DFT results

IrAsTe (P213)
functional: r2SCAN shifted to the HSE06 gap
refractive index at long wavelengths: 3.95
electronic permittivity: 15.6
refractive index at 589 nm: 4.95
onset of direct absorption at 1 per μm: 2.02 eV
theoretical onset above band gap: 0.54 eV
onset of direct absorption at 10 per μm: 2.30 eV

orthorhombic YAgOS (Pcca)
functional: r2SCAN shifted to the HSE06 gap
refractive index at long wavelengths: 2.48
electronic permittivity: 6.15
refractive index at 589 nm: 2.63
birefringence at long wavelengths: 0.039
birefringence at 589 nm: 0.056
Abbe number: 13

trigonal AcIn(PO4)2 (P-3)
functional: r2SCAN shifted to the HSE06 gap
refractive index at long wavelengths: 1.72
electronic permittivity: 2.94
refractive index at 589 nm: 1.73
birefringence at long wavelengths: 0.033
birefringence at 589 nm: 0.035
Abbe number: 68

orthorhombic SrAl3CmO7 (Cmm2)
functional: r2SCAN shifted to the HSE06 gap
refractive index at long wavelengths: 1.74
electronic permittivity: 3.02
refractive index at 589 nm: 1.76
birefringence at long wavelengths: 0.030
birefringence at 589 nm: 0.032
Abbe number: 56

trigonal RbInGa2Cl8 (P-3)
functional: r2SCAN+rVV10 shifted to the HSE06 gap
refractive index at long wavelengths: 1.74
electronic permittivity: 3.02
refractive index at 589 nm: 1.78
birefringence at long wavelengths: 0.031
birefringence at 589 nm: 0.035
Abbe number: 27

Sr2MgBi2 (Cmc21)
functional: r2SCAN+rVV10 shifted to the HSE06 gap
refractive index at long wavelengths: 3.23
electronic permittivity: 10.4
refractive index at 589 nm: 4.16
birefringence at long wavelengths: 0.033
birefringence at 589 nm: 0.334
onset of direct absorption at 1 per μm: 1.13 eV

Rb2ZnPd2O6 (C2/m)
functional: r2SCAN shifted to the HSE06 gap
refractive index at long wavelengths: 2.29
electronic permittivity: 5.24
refractive index at 589 nm: 2.44
birefringence at long wavelengths: 0.343
birefringence at 589 nm: 0.427
Abbe number: 10

monoclinic CuMgSi2O6 (C2/c)
functional: r2SCAN shifted to the HSE06 gap
refractive index at long wavelengths: 1.68
electronic permittivity: 2.83
refractive index at 589 nm: 1.70
birefringence at long wavelengths: 0.061
birefringence at 589 nm: 0.068
Abbe number: 52

triclinic Ca2La2MgTi3O12 (P1)
functional: r2SCAN shifted to the HSE06 gap
refractive index at long wavelengths: 2.16
electronic permittivity: 4.67
refractive index at 589 nm: 2.23
birefringence at long wavelengths: 0.026
birefringence at 589 nm: 0.028
Abbe number: 25

MgInMoF6 (P-31c)
functional: r2SCAN+U shifted to the HSE06 gap
refractive index at long wavelengths: 1.63
electronic permittivity: 2.67
refractive index at 589 nm: 1.67
birefringence at long wavelengths: 0.027
birefringence at 589 nm: 0.036
Abbe number: 22

MgMn5Cr(PO4)6 (P1)
functional: r2SCAN+U shifted to the HSE06 gap
refractive index at long wavelengths: 1.79
electronic permittivity: 3.19
refractive index at 589 nm: 1.88
birefringence at long wavelengths: 0.115
birefringence at 589 nm: 0.151
onset of direct absorption at 1 per μm: 2.53 eV

tetragonal KSrNpO4 (I4mm)
functional: r2SCAN shifted to the HSE06 gap
refractive index at long wavelengths: 1.86
electronic permittivity: 3.46
refractive index at 589 nm: 1.90
birefringence at long wavelengths: 0.081
birefringence at 589 nm: 0.073
Abbe number: 27

cubic CuAmF6 (Fm-3m)
functional: r2SCAN shifted to the HSE06 gap
refractive index at long wavelengths: 1.92
electronic permittivity: 3.68
refractive index at 589 nm: 2.43
onset of direct absorption at 1 per μm: 2.43 eV
theoretical onset above band gap: 0.01 eV
onset of direct absorption at 10 per μm: 2.47 eV

trigonal CsTbGeBr6 (P312)
functional: r2SCAN+rVV10 shifted to the HSE06 gap
refractive index at long wavelengths: 1.88
electronic permittivity: 3.52
refractive index at 589 nm: 1.94
birefringence at long wavelengths: 0.035
birefringence at 589 nm: 0.048
Abbe number: 18

monoclinic SmZrF7 (P21/c)
functional: r2SCAN shifted to the HSE06 gap
refractive index at long wavelengths: 1.48
electronic permittivity: 2.20
refractive index at 589 nm: 1.49
birefringence at long wavelengths: 0.011
birefringence at 589 nm: 0.011
Abbe number: 82

AuGaBrCl3 (P1)
functional: r2SCAN+rVV10 shifted to the HSE06 gap
refractive index at long wavelengths: 1.85
electronic permittivity: 3.41
refractive index at 589 nm: 1.89
birefringence at long wavelengths: 0.156
birefringence at 589 nm: 0.164
Abbe number: 32